First-principles data

We ran r2SCAN+rVV10 on the Ag(001)/BaTiO3(001)/SrRuO3(001) capacitor, listed top to bottom, with SrO-ended SrRuO3 and tetragonal P4mm BaTiO3, in short circuit (17 cation planes thick, ending in TiO2, cubic perovskite SrRuO3 and fcc Ag strained to fit the film, abrupt single-domain model) (remark: not checked against measurements) and found that its lower principal strain of the bottom electrode to fit the film (positive if tensile) is 1.2 %, its higher principal strain of the bottom electrode to fit the film (positive if tensile) is 1.2 %, its lower principal strain of the top electrode to fit the film (positive if tensile) is -2.9 % and its higher principal strain of the top electrode to fit the film (positive if tensile) is -2.9 %.